Simulation summary

Q: What does DFT-r2SCAN give for YLi3Sb2 (P-3m1, No. 164)?
A: The calculated density is 4.57 g cm⁻³, the decomposition energy (negative if stable) is -16 meV per atom and the cohesion energy is 3.30 eV/atom.

Task: estimate the DFT-r2SCAN result for Pt2Li2H3 (Pmmm, No. 47).
Answer: calculated density 10.56 g cm⁻³, decomposition energy (negative if stable) 20 meV per atom, cohesion energy 3.54 eV/atom and DOS at E_F 0.16 per eV per atom

Q: What does DFT-r2SCAN give for Sr2ReO3N (Immm)?
A: The calculated density is 7.29 g cm⁻³, the decomposition energy (negative if stable) is 10 meV per atom, the cohesion energy is 5.65 eV/atom and the DOS at E_F is 0.22 per eV per atom.

Task: estimate the DFT-r2SCAN result for Ti2NiH2 (I4/mmm).
Answer: calculated density 5.39 g cm⁻³, decomposition energy (negative if stable) 61 meV per atom, cohesion energy 4.16 eV/atom and DOS at E_F 0.58 per eV per atom

Task: estimate the DFT-r2SCAN result for GaK3P2 (Ibam, No. 72).
Answer: calculated density 2.36 g cm⁻³, decomposition energy (negative if stable) 18 meV per atom and cohesion energy 2.57 eV/atom

Q: What does DFT-r2SCAN give for PbRhLa (P-62m, No. 189)?
A: The calculated density is 10.35 g cm⁻³, the decomposition energy (negative if stable) is -41 meV per atom, the cohesion energy is 4.83 eV/atom and the DOS at E_F is 0.95 per eV per atom.

Q: What does DFT-r2SCAN give for Sn2Cs2O3 (P21, No. 4)?
A: The calculated density is 4.96 g cm⁻³, the decomposition energy (negative if stable) is 39 meV per atom and the cohesion energy is 3.88 eV/atom.
Experimentally, Sn2Cs2O3 (orthorhombic, Pnma) has a density of 4.84 g/cm³.

Q: What does DFT-r2SCAN give for HgPb3 (Pm-3m)?
A: The calculated density is 11.61 g cm⁻³, the decomposition energy (negative if stable) is 22 meV per atom, the cohesion energy is 2.21 eV/atom and the DOS at E_F is 0.46 per eV per atom.

Task: estimate the r²SCAN+rVV10 result for brannerite-type ZnV2O6 (C2/m).
Answer: calculated density 4.51 g cm⁻³ and cohesion energy 5.55 eV/atom
Experiment gives ZnV2O6 (C2) a density of 4.38 g/cm³ (single crystal, X-ray density).

Task: estimate the r²SCAN+rVV10 result for GaSbCl (P-3m1, No. 164).
Answer: calculated density 4.00 g cm⁻³ and cohesion energy 3.00 eV/atom

Task: estimate the DFT-r2SCAN result for Pt2Ra3 (R-3m, No. 166).
Answer: calculated density 8.06 g cm⁻³, decomposition energy (negative if stable) 33 meV per atom, cohesion energy 3.81 eV/atom and DOS at E_F 0.34 per eV per atom

Task: estimate the DFT-r2SCAN result for Ba2AuH2 (I4/mmm).
Answer: calculated density 6.29 g cm⁻³, decomposition energy (negative if stable) 61 meV per atom, cohesion energy 3.07 eV/atom and DOS at E_F 0.48 per eV per atom

Q: What does DFT-r2SCAN give for TlCs2H2 (R-3m, No. 166)?
A: The calculated density is 4.37 g cm⁻³, the decomposition energy (negative if stable) is 18 meV per atom, the cohesion energy is 1.83 eV/atom and the DOS at E_F is 0.04 per eV per atom.

Q: What does DFT-r2SCAN give for CuPdLi2H (P4/mmm, No. 123)?
A: The calculated density is 5.68 g cm⁻³, the decomposition energy (negative if stable) is 98 meV per atom, the cohesion energy is 2.95 eV/atom and the DOS at E_F is 0.21 per eV per atom.

Task: estimate the rev-vdW-DF2 result for PbGa2Br8 (C2/m).
Answer: calculated density 4.29 g cm⁻³ and decomposition energy (negative if stable) 1 meV per atom

Task: estimate the r²SCAN+rVV10 result for NaGeP (R3m, No. 160).
Answer: calculated density 3.28 g cm⁻³, decomposition energy (negative if stable) -15 meV per atom and cohesion energy 3.28 eV/atom

Q: What does DFT-r2SCAN give for PdNa2Se2 (Cmc21, No. 36)?
A: The calculated density is 4.58 g cm⁻³, the decomposition energy (negative if stable) is -38 meV per atom and the cohesion energy is 3.21 eV/atom.

Task: estimate the r²SCAN+D4 result for Ti2O3(TeO3) (P21).
Answer: calculated density 4.87 g cm⁻³ and decomposition energy (negative if stable) 67 meV per atom

Q: What does r²SCAN+rVV10 give for Li6GeSi (P21/m, No. 11)?
A: The calculated density is 2.00 g cm⁻³, the decomposition energy (negative if stable) is 41 meV per atom, the cohesion energy is 2.61 eV/atom and the DOS at E_F is 0.15 per eV per atom.

Task: estimate the DFT-PBEsol result for Co2CsSe2 (I4/mmm, No. 139).
Answer: calculated density 6.50 g cm⁻³ and DOS at E_F 0.82 per eV per atom

Q: What does DFT-r2SCAN give for OsS2 (Pnnm)?
A: The calculated density is 9.06 g cm⁻³, the decomposition energy (negative if stable) is 27 meV per atom and the cohesion energy is 5.15 eV/atom.
Experiment gives OsS2 (Pa-3) a cohesive energy of 5.11 eV per atom (heats of formation). Experiment gives OsS2 (cubic, Pa-3) a density of 9.47 g/cm³.

Q: What does r²SCAN+D4 give for GaTeBr3Cl4 (Cm, No. 8)?
A: The calculated density is 3.13 g cm⁻³ and the decomposition energy (negative if stable) is 2 meV per atom.

Task: estimate the DFT-PBEsol result for CuPSe3 (R-3, No. 148).
Answer: calculated density 5.18 g cm⁻³ and DOS at E_F 0.69 per eV per atom

Task: estimate the DFT-r2SCAN result for NiYSi (I41md, No. 109).
Answer: calculated density 5.39 g cm⁻³, decomposition energy (negative if stable) -24 meV per atom, cohesion energy 5.32 eV/atom and DOS at E_F 0.62 per eV per atom